DFT results

PET-MAD-S 1.6 (machine-learned potential) gives O6Pb2SnTi (P4mm) a volume per atom of 13.2 Å3/atom.